DFT results

PET-OMat-S (machine-learned potential) run on Nb2Fe7 (space group #69) finished: G_VRH = 42.87 GPa, E_VRH = 117.6 GPa, polycrystalline Poisson's ratio ν (Hill average) = 0.372, polycrystalline longitudinal sound velocity = 5.002 km s⁻¹, shear sound speed (polycrystalline) = 2.259 km s⁻¹, Debye temperature derived from elastic moduli = 325.3 K
EAM (force field) run on Ti4Ag3 (space group I4/mmm) finished: G_VRH = 30.21 GPa, E_VRH = 82.01 GPa, single-crystal elastic constant C11 = 153.6 GPa, single-crystal elastic constant C12 = 49.67 GPa, single-crystal elastic constant C13 = 84.96 GPa, single-crystal elastic constant C33 = 116.9 GPa
PET-OMat-S (machine-learned potential) run on Zr6In2N (space group #123) finished: G_VRH = 44.84 GPa, E_VRH = 118.8 GPa, single-crystal elastic constant C11 = 169.5 GPa, single-crystal elastic constant C12 = 90.40 GPa, single-crystal elastic constant C13 = 90.62 GPa, single-crystal elastic constant C33 = 140.9 GPa
MACE-MPA-0 (machine-learned potential) run on Zr5Ni4Al (space group #83) finished: G_VRH = 26.79 GPa, E_VRH = 74.73 GPa, single-crystal elastic constant C11 = 135.8 GPa, single-crystal elastic constant C12 = 114.0 GPa, single-crystal elastic constant C13 = 103.3 GPa, single-crystal elastic constant C33 = 153.1 GPa
PBEsol run on Ga4Al2As3Bi3 (space group #156), in the unit cell of Ga4Al2As3Sb3 finished: G_VRH = 26.23 GPa, E_VRH = 69.34 GPa, single-crystal elastic constant C11 = 102.8 GPa, single-crystal elastic constant C12 = 50.36 GPa, single-crystal elastic constant C13 = 39.39 GPa, single-crystal elastic constant C33 = 119.0 GPa
r2SCAN run on Si3O4 (space group #55) finished: G_VRH = 122.1 GPa, E_VRH = 294.2 GPa, polycrystalline Poisson's ratio ν (Hill average) = 0.205, polycrystalline longitudinal sound velocity = 9.658 km s⁻¹, shear sound speed (polycrystalline) = 5.885 km s⁻¹, Debye temperature derived from elastic moduli = 899.1 K
PET-OMAD-S (machine-learned potential) run on RbLiZnTe2 (space group #119), in the unit cell of KLiZnTe2 finished: G_VRH = 14.87 GPa, E_VRH = 37.70 GPa, single-crystal elastic constant C11 = 57.27 GPa, single-crystal elastic constant C12 = 11.88 GPa, single-crystal elastic constant C13 = 17.27 GPa, single-crystal elastic constant C33 = 38.77 GPa
PBEsol run on Ca2AlNbO6 (space group #225), in the unit cell of Sr2AlNbO6 finished: G_VRH = 94.84 GPa, E_VRH = 235.7 GPa, single-crystal elastic constant C11 = 277.4 GPa, single-crystal elastic constant C12 = 90.56 GPa, single-crystal elastic constant C44 = 95.80 GPa